Calculated properties

Q: What does PET-OMat-S (machine-learned potential) give for Ti3In2 (0001) in R-3m, No. 166 (14.6 Å thick film)?
A: The surface energy is 1.7 J/m2.

Q: What does PET-MAD-S 1.6 (machine-learned potential) give for MoRu7 (11-20) in P-6m2, No. 187 (6.8 Å thick film)?
A: The surface energy is 3.3 J/m2.

Q: What does HSEsol give for Sr2Ni2As2N (010) in C2/m, No. 12 (7.9 Å thick film) (remark: doubtful: it includes the strain energy of another functional's geometry)?
A: The surface energy is 1.0 J/m2.

Q: What does r²SCAN+D3(BJ)-ATM+SOC give for the (110) surface of TaCu5 in P4/mmm (3.8 Å film) (remark: doubtful: it includes the strain energy of another functional's geometry)?
A: The surface energy is 2.2 J/m2.